Simulation summary

Crystal & Symmetry & lab value & Theory & Formation energy [eV per atom] \\
\hline
BaCd2As2S6 & Cmce & - & r²SCAN+rVV10 & -0.88 \\
orthorhombic Na$_2$ScCl$_5$ (sodium scandium chloride) & Cmcm & - & r²SCAN+rVV10 & -2.27 \\
tetragonal CsCuF$_3$ (cesium copper fluoride) & I4/mcm & - & r²SCAN+U & -2.38 \\
monoclinic Cs$_3$AcU$_2$Se$_6$ (cesium actinium uranium selenide) & C2/m & - & r²SCAN+rVV10 & -1.78 \\
LaRh4In6 & I-42m & - & DFT-r2SCAN & -0.53 \\
MgCrP2O7 & P-1 & - & r²SCAN+U & -2.58 \\
monoclinic Zr$_2$Ni$_2$P$_3$ (zirconium nickel phosphide) & C2/m & - & DFT-r2SCAN & -1.14 \\
cubic NaSrHfSbO$_6$ & F-43m & - & DFT-r2SCAN & -2.71 \\
Ag3Ga2Al4 & P-1 & - & DFT-r2SCAN & 0.05 \\
orthorhombic Ba$_3$Pd$_2$Zn$_2$ intermetallic & Immm & - & DFT-r2SCAN & -0.45 \\
tetragonal Sr$_2$Rh$_4$GaSn$_3$ intermetallic & P-4m2 & - & DFT-r2SCAN & -0.68 \\
orthorhombic Pd$_2$RhGe (palladium rhodium germanide) & Fmmm & - & DFT-r2SCAN & -0.34 \\
cubic Sc$_3$Ni$_6$Ge$_2$ (scandium nickel germanide) & Im-3m & - & DFT-r2SCAN & -0.60 \\
tetragonal ordered TiGa$_{0.5}$Al$_{0.5}$ & P4/mmm & - & DFT-r2SCAN & -0.49 \\
monoclinic LiBeF$_3$ (lithium beryllium fluoride) & C2/c & LiBeF3 (phase not stated): formation enthalpy -394.5 kcal/mol (298 K) & DFT-r2SCAN & -3.38 \\
tetragonal Ba$_2$NiSbN & P4/mmm & - & r²SCAN+rVV10 & -0.80 \\
Mn5Sn & Cmmm & - & DFT-r2SCAN & -0.04 \\
SrCaNi4Ge2 & P-6m2 & - & DFT-r2SCAN & -0.43 \\
monoclinic Mg$_2$Au$_3$Zn$_4$ intermetallic & C2/m & - & DFT-r2SCAN & -0.29 \\
monoclinic CuBrCl & Cm & - & r²SCAN+rVV10 & -0.61 \\
tetragonal La$_2$Sc$_2$Ge$_2$O & I4/mmm & - & DFT-r2SCAN & -1.67 \\
monoclinic Na$_3$TbEr$_2$S$_6$ (sodium terbium erbium sulfide) & C2/m & - & DFT-r2SCAN & -2.15 \\
Na4InSbO6 & C2 & - & DFT-r2SCAN & -1.87 \\
C22H16N2 & P-1 & - & r²SCAN+rVV10 & 0.14 \\